Calculated properties

amorphous form of InGaZnO<sub>4</sub>, O atom (bonded to 3 In and 1 Zn; 2.43 Å from the defect) at an O vacancy (charge 0; the missing O was bonded to 1 In and 3 Zn; nearest metals In at 1.5 Å, Zn at 2.0 Å, Zn at 2.1 Å, Zn at 2.2 Å and Ga at 3.9 Å)
functional: LAK on r²SCAN geometries
remark: such values missed their lab check; a learned potential made the glass
quadrupole coupling C_Q of ¹⁷O: -2.17 MHz